Calculated properties

With r2SCAN meta-GGA, we obtain for IrAl (CsCl prototype), Σ5 (310)[001] symmetric tilt GB, Cl on Ir site (Ir-site substitution at the site of greatest compression, GB area per solute 0.85 nm²) (remark: not checked against measurements) a segregation energy from a substitutional site in bulk IrAl (negative if bound) of -0.35 eV.